| Crystal | Case | Theory | Remark | Lattice thermal conductivity at 300 K (with only the defect's mass change) [W/(m K)] | Lattice thermal conductivity at 300 K (with only the defect's force-constant change) [W/(m K)] |
|---|---|---|---|---|---|
| 4H-silicon carbide | Hf<sub>Si</sub> defect, 4H polytype, quasi-cubic Si site, charge q = 0, defect density 1 × 10²⁰ cm⁻³, orientation-averaged | HSE06 (partly with r2SCAN force constants) + T-matrix and Boltzmann transport | the same calculation in r2SCAN missed its lab check; from a small supercell, whose images affect the defect strongly | 149 | 255 |